{"formula": "Hf4Zr2CN5", "sg": "Cm", "xc": "DFT-r2SCAN", "electronic DOS in a window of about ±0.4 eV centered on the Fermi energy [states/eV per atom]": 0.278, "mixing energy relative to Hf₂ZrN₃ and Hf₂ZrC₃ in the C2/m structure [meV atom⁻¹]": -31.37}